DFT results

Q: What does LDA give for KCuNb2O6 (space group R32)?
A: The theoretical maximum bandgap in the neighbourhood of the Fermi energy is 0.344 eV and the theoretical gap between the highest occupied and lowest unoccupied levels is 0.344 eV.

Q: What does GGA-PBE give for ordered Sn0.625Si0.375 (space group P-43m, no. 215)?
A: The volume per atom is 29.9 A^3/atom.